Computed values

GGA-PBEsol predicts that a neutral Sn(Si) center in rhombohedral ordered Sn0.5Ge0.25Si0.25 [R3m, #160] (28-atom host supercell) has a calculated gap between the highest occupied and lowest unoccupied levels of 0.017 eV. PBE0@PBE gives monoclinic NaGeI3 [P2_1/m, #11] a calculated direct gap E_g,dir of 3.279 eV. SevenNet-l3i5 (machine-learned potential) predicts that a Cd(Mg) center in tetragonal MgLu2S4 [I4_1/amd, #141] (1 out of 4) has a substitution energy E_sub of 1.50 eV. GGA-PBEsol predicts that half-Heusler IrMnSb has a DOS near E_F (about ±0.4 eV) of 0.466 states/eV per atom, a degree of spin polarisation around E_F of 45.55 % and a maximum site-projected spin moment of 3.224 Bohr magnetons. optB88-vdW gives the (10-10) surface of TiPdGe [P-62m] (7.6 Å film) (remark: doubtful: it includes the strain energy of another functional's geometry) a surface energy per unit area of 1.63 J m⁻². MS2 predicts that a neutral C(i) center in orthorhombic Ti3MoAl8 [Amm2, #38] (36-atom host supercell) has a DOS near E_F (about ±0.4 eV) of 0.519 states/eV per atom. SevenNet-l3i5 (machine-learned potential) predicts that a (110)-oriented tetragonal PtNiCuAl3 surface [P4mm, #99] (4.2 Å thick film) has a surface energy per unit area of 1.12 J m⁻². r²SCAN gives orthorhombic TiNiGe2 [Pmn2_1, #31] a heat of formation of -0.31 eV atom⁻¹. LDA gives ZnSnO3 [C2/m] (remark: doubtful) a static relative permittivity of 13.5. GGA-PBE gives a (11-20)-oriented rhombohedral Al2CS surface [R3m, #160] (6.9 Å thick film) an average nearest-neighbor distance of 2.003 Å, a slab thickness between the outermost nuclei of 5.608 Å and a minimum atomic pair distance r_min of 1.849 Å. PBE+D3(BJ) gives tetragonal Mg2CuAuSn2 [P-4m2, #115] a DOS near E_F (about ±0.4 eV) of 0.342 states/eV per atom. GGA-PBEsol predicts that rhombohedral InAlO3 [R3m, #160] has a cell volume per atom of 10.9 Å^3/atom. GGA-PBE predicts that a neutral V(S) center (site 5 of 8) in a sheet of BiIr2NbS8 (36-atom host supercell) (remark: doubtful) has a VBM depth below vacuum of 5.76 eV. MACE-MPA-0 (machine-learned potential) gives monoclinic K4AgAuBi2 [C2/m, #12] a cell volume per atom of 36.4 Å^3/atom. GGA-PBEsol gives a (110)-oriented tetragonal CoCuAl2 surface [P4/mmm, #123] (4.0 Å thick film) a surface energy per unit area of 1.84 J m⁻². MACE-MPA-0+D3(BJ) (machine-learned potential) gives a neutral Te vacancy in Ce2S2Te [P-3m1] (30-atom cell, from the pure elements) an energy of formation of 3.62 eV.